Calculated properties

We ran r²SCAN molecular dynamics on the recoil ejection of H2O from the surface of reconstructed amorphous SiO2 surface with free OH, with 2.8 HCl/nm² added (single trajectory, 1.018 eV kick to the whole H2O along the outward normal, not covalently bound, O 0.83 Å below the topmost atom, 1.45 nm² surface cell at 0 K) (remark: may be off, as the trajectory didn't conserve energy well; a learned potential made the glass) and found that its rise of the H2O (at 16.3 fs) is 0.52 Å, its rise of the H2O (at 32.8 fs) is 1.02 Å, its rise of the H2O (at 49.3 fs) is 1.50 Å, its rise of the H2O (at 68.8 fs) is 2.04 Å, its rise of the H2O (at 88.3 fs) is 2.53 Å and its rise of the H2O (at 109.3 fs) is 3.02 Å.

When a substitutional fluorine impurity (F_O) in low-density (5.24 g cm⁻³) amorphous InGaZnO4 (O site originally coordinated by Ga (1.87 Å) and two In (2.11 and 2.15 Å)) is calculated with HSE06 (relaxed in HSE06) (remark: a learned potential made the glass; not checked against measurements; one site in one model; it settled at another place or with other bonds), the Fermi level, counted upwards from the conduction band minimum, at which the ion takes two electrons and parts into a neutral O vacancy and a distant ion (charge +1) is 0.10 eV.

We ran hybrid DFT (HSE06) on near-interfacial V_O defect with one H atom added, a-Al2O3 on a-SiO2 (2.1 Å from interface 1 on the amorphous Al2O3 side) (remark: one site in one model; the passivant doesn't stay bonded at the defect; its depth differs with its charge; this method missed its lab check) and found that its isotropic Al-27 hyperfine coupling of the atom with the most spin (charge state +2) is 268.5 MHz.

We ran ωB97M-V/SMD//B3LYP-D4 on the aqueous cleavage of the Si-O bond of Si(OH)2F-OH by two HF (associative reaction path, 1 M etchant as a preformed complex, 3 added explicit waters) (remark: this method missed its lab check) and found that its electronic energy of the reactant complex relative to the separated reactants is -36.3 kJ/mol, its electronic energy of the first transition state relative to the separated reactants (Si-F forms and 4 H transfers) is -9.2 kJ/mol, its electronic energy of the intermediate relative to the separated reactants (adduct) is -61.0 kJ/mol, its electronic energy of the second transition state relative to the separated reactants (Si-O breaks) is -46.8 kJ/mol and its electronic energy of the product complex relative to the separated reactants is -87.4 kJ/mol.

We ran HSE06 ΔSCF on r²SCAN geometries on In on Ga's site next to interstitial Ga in wurtzite GaN in P63mc (charge +3, atom: N with 3 Ga at 1.92 to 1.94 Å and 1 In at 2.10 Å, 2.1 Å from the defect) (remark: such values missed their lab check) and found that its core-level N 1s binding-energy shift (relative to the perfect crystal) is 0.82 eV.

We ran r²SCAN+rVV10 on a shorted capacitor of tetragonal (P4mm) KNbO3 (001) between Ir-ended IrAl(001) electrodes (16 cation planes thick, ending in NbO2 below and KO above, CsCl-type IrAl strained to fit the film, abrupt single-domain model, polarized toward the top interface, planes counted from the interface that the polarization points away from) (remark: not checked against measurements; the electrode is strained by up to 6.1%) and found that its out-of-plane polar cation-anion offset in cation plane 13 is 0.14 Å, its out-of-plane polar cation-anion offset in cation plane 14 is 0.06 Å, its out-of-plane polar cation-anion offset in cation plane 15 is 0.15 Å and its out-of-plane polar cation-anion offset in cation plane 16 is -0.27 Å.

We ran hybrid DFT (HSE06) on a Be atom occupying a Mg lattice site in MgAl2O4 spinel in Fd-3m, cubic and found that its lowest stable charge is 0.00 e.

We ran r²SCAN ΔSCF on r²SCAN+rVV10 geometries on a surface Hf atom (bonded to 4 O and 2 F, and to F of the adsorbate; 0.8 Å below the adsorbate-free surface's top heavy atom) beside reacted NF3 (split into NO (with O from the slab, with no bond to the surface) and 3 × F (on Hf)) on fluorinated monoclinic HfO2(001) with 7.6 × 10¹⁴ bridging F atoms/cm² (at a coverage of 0.95/nm²) (remark: its lab check passed, but had no case like this; one of several forms of this termination; the surface is metastable, as it has a lower form; other products may be lower; less sure for a transition metal in a compound) and found that its core-level Hf 4f7/2 binding-energy shift (relative to the substrate's own line) is 0.04 eV, its initial-state part of the Hf 4f7/2 shift (relative to the substrate's own line) is -0.44 eV and its final-state (screening) part of the Hf 4f7/2 shift (relative to the substrate's own line) is 0.48 eV.

We ran DFT (r2SCAN) on Ge on Zn's site in ZnTe in F-43m (net spin 0 μB at charge +2 and 1 μB at charge +1) (remark: such barriers missed their lab check, and real ones can be far lower) and found that its Marcus capture barrier (electron capture at charge +2) is 1.58 eV, its classical capture barrier from the configuration-coordinate curves (hole capture at charge +1) is 0.00 eV and its Marcus capture barrier (hole capture at charge +1) is 0.00 eV.

We ran DFT (r2SCAN) on an O atom (bonded to 1 In, 1 Ga and 1 Zn; 2.78 Å from the defect) at an O vacancy holding two H (charge +2; as one H on metal and a hydroxyl; the missing O was bonded to 2 Ga and 1 Zn; nearest metals Ga at 1.6 Å, Zn at 2.7 Å, Ga at 2.8 Å, Ga at 2.8 Å and Ga at 3.1 Å) in amorphous In-Ga-Zn oxide (In:Ga:Zn = 1:2:1) (remark: such values missed their lab check; a learned potential made the glass) and found that its quadrupole coupling C_Q of ¹⁷O is 3.55 MHz and its field-gradient asymmetry η is 0.23.

When antisite disorder in LuSi in Cmcm (long-range order parameter 0.75, where 1 is ordered and 0 random) is calculated with LDA on PBEsol geometries (remark: the lattice partly rebuilt itself on relaxing; a cell changed shape, which a film might not allow; not fully relaxed), the density of states at the Fermi level is 0.56 states/(eV atom) and the energy above the perfect crystal is 0.285 eV/atom.

We ran harmonic transition-state theory on optB88-vdW//rev-vdW-DF2 on the surface reaction HCHO* → CH2* + O* on the (111) face of rhodium at an initial methylcyclopentadienyl (MeCp) coverage of 1.9 nm⁻² (simulation cell of 1.57 nm² in the surface plane) (remark: the same calculation in rev-vdW-DF2 missed its lab check on clean surfaces' barriers) and found that its log10 of the forward rate constant in s⁻¹ (200 °C) is 2.8, its log10 of the forward rate constant in s⁻¹ (300 °C) is 4.6, its log10 of the forward rate constant in s⁻¹ (400 °C) is 6.0 and its log10 of the backward rate constant in s⁻¹ (300 °C, per site at unit coverages) is 2.1.

We ran RPBE ΔSCF on r²SCAN+rVV10 geometries on a C atom (bonded to 3 H and C; one of 8 alike) of intact adsorbed Ti(OiPr)4 on clean Mo(110) (at a coverage of 0.65/nm²) (remark: its lab check passed, but had no case like this) and found that its core-level C 1s binding energy (from the Fermi level, calibrated to one measured line) is 285.24 eV.

We ran r²SCAN with semicore states on an O atom (bonded to 4 Zn at 1.94 to 2.01 Å) in Ga-Zn-O in the amorphous phase (Ga:Zn at. ratio 1:1) (defect-free, melt-quenched sample 4) (remark: such values missed their lab check; a learned potential made the glass) and found that its quadrupole coupling C_Q of ¹⁷O is 2.67 MHz.

When a Br interstitial defect in Cu in Fm-3m, cubic (additional low-lying site, Br in 7-fold Cu coordination, offset by 1.57 Å from the nearest unrelaxed Cu position) is calculated with RPBE on rescaled r²SCAN geometries (remark: not checked against measurements; the small cell strains the interstitial, raising its energy), the relative energy (above r2SCAN's most stable site, which has Br next to 6 Cu, host Cu displaced off the lattice sites; without zero-point energy) is 0.06 eV.

We ran r²SCAN+rVV10 on the etch step *Zr + *NH2 + HCl(g) → *Zr-Cl + NH3(g) (HCl turning NH2 into NH3; once the site has reacted with 2 HCl) on bare ZrN(100) surface (lateral cell area of 1.36 nm²) (remark: not checked against measurements; other bonds change too) and found that its reaction energy (from the separated reactants to the separated products, at the best site found) is -1.12 eV.

When an O atom (bonded to 4 Zn; 3.87 Å from the defect) at an O vacancy with one H 2.1 Å away (charge +1; as H on metal; the missing O was bonded to 3 Ga; the metals nearest to the vacant site are Ga at 1.9 Å, Ga at 2.2 Å, Ga at 2.4 Å, Zn at 2.6 Å and Zn at 2.7 Å) in amorphous Ga-Zn oxide (Ga:Zn = 1:2) is calculated with DFT (r2SCAN) (remark: not checked against measurements; a learned potential made the glass; without the cell's charged background, about 0.2 eV higher per unit of positive charge; with the core hole its sign may differ), the initial-state O 1s binding-energy shift (relative to its element's mean in the defect-free film) is 0.05 eV and the initial-state O 1s binding-energy shift (relative to the same atom without the defect) is 0.01 eV.

We ran RPBE-D3(0) on r²SCAN+rVV10 geometries on a single bromine atom on a suspended single-layer 1H-MoS2 membrane with one sulfur atom missing from its upper side (transition-state structure for through-plane transport) (remark: bonds of the sheet break open) and found that its net spin moment is 1 μB.

When a Na atom occupying an Al lattice site in wurtzite AlN in P63mc, hexagonal (charge -1, spin 1/2, about Cs symmetry, nucleus: Al with 4 N at 1.81 to 1.91 Å, 5.12 Å from the atom with the most spin, mean of 2 alike) is calculated with r²SCAN on HSE06 geometries, the quadrupole coupling eQVzz/h of ²⁷Al is -6.97 MHz and the net spin on the atom (in its Voronoi cell) is 0.001 electrons.

When an ordered monolayer of the amine C8H19N (R-NH2 → RNH2*, R = octyl) on clean Ti(0001) is calculated with optB88-vdW on rev-vdW-DF2 geometries (remark: not checked against measurements; r2SCAN+rVV10's magnetism here may be an artefact; a small difference, which magnifies errors; at one density or more, without spin, though the layer may be magnetic), the reaction energy per added molecule (on going from 3.85 to 4.49 per nm², negative if favourable) is -1.7 eV and the reaction energy per added molecule (on going from 4.49 to 5.39 per nm², negative if favourable) is -1.1 eV.

When the reaction Cl* + H* → HCl (ligand's removal by adsorbed hydrogen; following HCl → Cl* + H*) on clean Co(0001) (0.84 nm² slab cell) is calculated with r²SCAN+rVV10, the H-Cl distance at the transition state (a bond that the reaction forms) is 1.30 Å, the H-Co distance at the transition state (a bond that the reaction breaks, shortest of 3) is 2.61 Å, the H-Co distance at the transition state (a bond that the reaction breaks, longest of 3) is 3.64 Å, the Cl-Co distance at the transition state (a bond that the reaction breaks, shortest of 3) is 2.81 Å, the Cl-Co distance at the transition state (a bond that the reaction breaks, longest of 3) is 3.84 Å and the lower bound on the transition state's imaginary frequency is 204 cm-1.

When a Zn atom (bonded to 4 O; 3.68 Å from the defect) at an O vacancy holding one H (charge +1; as H on metal; the missing O was bonded to 1 In and 2 Zn; nearest metals Zn at 1.7 Å, Zn at 1.9 Å, In at 2.2 Å, Zn at 3.3 Å and Zn at 3.5 Å) in amorphous In-Zn oxide (In:Zn = 1:1) is calculated with DFT (r2SCAN) (remark: not checked against measurements; a learned potential made the glass; without the cell's charged background, about 0.2 eV higher per unit of positive charge; with the core hole its sign may differ), the initial-state Zn 1s binding-energy shift (relative to its element's mean in the defect-free film) is 0.47 eV and the initial-state Zn 1s binding-energy shift (relative to the same atom without the defect) is 0.12 eV.

We ran RPBE on rescaled rev-vdW-DF2 geometries on substitutional Mg at a lattice site 1.7 Å below the ferromagnetic Ni(100) surface (remark: the same calculation in rev-vdW-DF2 missed its lab check on pure metals) and found that its substitution energy (Mg taken from solid Mg, Ni returned to ferromagnetic solid Ni) is -0.10 eV and its segregation energy (from the like site 5.2 Å deep, negative if this site is favored) is 0.04 eV.

When GeTe in R3m, rhombohedral (polar rhombohedral structure, in hydrostatic tension) is calculated with DFT (r2SCAN), the distance between the Ge-Te neighbours that the load stretches most (at 0% mean linear strain) is 3.297 Å, the distance between the Ge-Te neighbours that the load stretches most (at 0.8% mean linear strain) is 3.352 Å, the distance between the Ge-Te neighbours that the load stretches most (at 2% mean linear strain) is 3.439 Å, the distance between the Ge-Te neighbours that the load stretches most (at 3% mean linear strain) is 3.521 Å, the distance between the Ge-Te neighbours that the load stretches most (at 3.5% mean linear strain) is 3.564 Å and the distance between the Ge-Te neighbours that the load stretches most (at 4% mean linear strain) is 3.610 Å.

We ran rev-vdW-DF2 on the reaction HF* → F* + H* on Si-terminated MnP-type RhSi(011) (axes b < a < c) precovered with 17.7 F per nm² (simulation cell of 1.58 nm² in the surface plane) (remark: this method missed its lab check on clean surfaces' barriers; the layer has a lower arrangement that the search missed; the surface itself rearranges; the layer rearranges into a lower form than its reference; may include a further rebuilding of the surface; only an estimate, as no saddle converged; a reactant or product has no intact minimum) and found that its energy of the transition state relative to the gas-phase reactant is 0.90 eV.

We ran hybrid DFT (HSE06) on a Pd atom occupying a Sb lattice site in stibnite Sb2S3 (4c Wyckoff site, 5 S neighbors, mean distance 2.70 Å) (remark: less sure for a partly filled d or f shell) and found that its transition level above valence band (+1/0) is 0.22 eV, its transition level below conduction band (+1/0) is 1.62 eV, its transition level above valence band (0/-1) is 0.61 eV, its transition level below conduction band (0/-1) is 1.23 eV, its transition level above valence band (-1/-3) is 1.34 eV and its transition level below conduction band (-1/-3) is 0.49 eV.

When a Ga atom occupying a P lattice site in zinc blende InP (charge 0, spin 1, about C3v symmetry, nucleus: In with 4 P at 2.55 to 2.56 Å, 6.55 Å from the atom with the most spin, mean of 3 alike) is calculated with hybrid DFT (HSE06) (remark: the ground state is unsure; the isotropic part lacks core polarization), the isotropic ¹¹⁵In hyperfine coupling a is 11.3 MHz and the axial ¹¹⁵In hyperfine coupling b (A∥ = a + 2b) is 2.08 MHz.

We ran DFT (r2SCAN) on Al on Si's site at the Si core of the 30° Shockley partial in SiC in F-43m (Burgers vector 1/6⟨112⟩, line along ⟨110⟩, glide plane (111), core structure: glide set, with its core atoms paired along the line, one defect per 12.3 Å of line) and found that its distance from Al to its nearest atom (at the core, charge +1) is 1.89 Å, its Löwdin charge of Al (at the core, charge +1) is 0.89 e, its distance of its best site from the core's centre (charge +1) is 0.6 Å and its excess Voronoi volume of its best site in the clean core (charge +1) is 11.9 %.

We ran rev-vdW-DF2 on PF3-precovered Ir(111) (2.9 PF3 per nm²) with adsorbed NH2NH (simulation cell of 1.03 nm² in the surface plane) and found that its net Bader charge on the adsorbate is -0.08 e, its work function change on adsorption is -0.71 eV and its highest harmonic wavenumber of the adsorbate is 3363 cm-1.

We ran DD-RSH-CAM on a B atom occupying an Al lattice site in alpha-AlF3 in R-3c, rhombohedral and found that its lower bound on the Huang Rhys factor (electron capture at charge +1) is 44.3 and its classical barrier to nonradiative capture (electron capture at charge +1) is 4.99 eV.

We ran DFT (r2SCAN) on Ga diffusion via vacancies in RhAl in Pm-3m, cubic (substitutional on the Al site, paired with an Al vacancy, chemical potentials limited by the elemental phases or spontaneous vacancy formation, competing compounds neglected) (remark: this method missed its lab check; diffusion in real samples may be far faster) and found that its activation energy of diffusion with equilibrium vacancies (Rh-rich) is 2.10 eV and its activation energy of diffusion with equilibrium vacancies (Al-rich) is 3.88 eV.

We ran hybrid DFT (HSE06) on a complex of a C atom occupying an Al lattice site and an Al vacancy in α-Al2O3 (charge 0, spin 1, about C1 symmetry, nucleus: O with 4 Al at 1.86 to 2.04 Å, 9.98 Å from the atom with the most spin) (remark: the ground state is unsure) and found that its principal ¹⁷O hyperfine value (smallest in size) is -2.59 MHz, its principal ¹⁷O hyperfine value (middle in size) is -2.61 MHz, its principal ¹⁷O hyperfine value (largest in size) is -35.9 MHz and its core-polarization part of the isotropic ¹⁷O hyperfine coupling is 9.08 MHz.